Computed values

Crystal, Space group, Method, Remark, Heat of formation [eV per atom], measured
Fr₂Sb₃, Fmmm, DFT (PBEsol), -, -0.30, -
AuSc₄Zr, P4/mmm, r2SCAN meta-GGA, -, -0.25, -
Bi₄GaSe₇, P3̄m1, DFT-LDA, doubtful: it includes the strain energy of another functional's geometry, -0.33, -
CsO₄Rb₂Re, P4̄2₁m, vdW-DF2, -, -1.99, -
AlAu₂GaO₄, R3̄m, MACE-MPA-0+D3(BJ) (machine-learned potential), -, -1.68, -
Ag₂PbSnTe₄, Fmm2, DFT (PBEsol), -, -0.08, -
F₆GaInSn, P3, HSE06 hybrid DFT, doubtful: it includes the strain energy of another functional's geometry, -2.35, -
GeSnTe₂, R3̄m, mBEEF, -, -0.11, -
Cs2SiF6, Fm-3m, DFT-LDA, doubtful: it includes the strain energy of another functional's geometry, -3.41, formation enthalpy = -2801 kJ/mol (298 K)
Cu₃NbSe₃Te, R3m, PET-OMat-S+D3(BJ) (machine-learned potential), -, -0.36, -
Mn₂PbSiY, I4mm, DFT (PBEsol), not the ground state, -0.24, -
BiS₃SbSe₂Sn₂, Cm, DFT-LDA, -, -0.39, -